La8Ge10Si8O13 (P-3m1); r2SCAN; calculated density 5.20 g/cm^3; energy relative to competing phases 78 meV/atom; cohesive energy (E_coh) 5.71 eV per atom
AgTe2 (P-3m1), wavelength: 633, thickness: 10; r2SCAN+D4, for the best-conducting or the mean polarisation; Epl of the lowest plasmon mode (best-conducting or average polarization) 7.01 eV
AlZn2AgTe4 (I-42m), (1 0 2)-oriented surface; r2SCAN+rVV10; ionization potential (IP) 5.44 eV
SiB2C4SOClF27 (P1), (1 1 1)-oriented surface; r2SCAN+D4; γ_surf 0.07 J m-2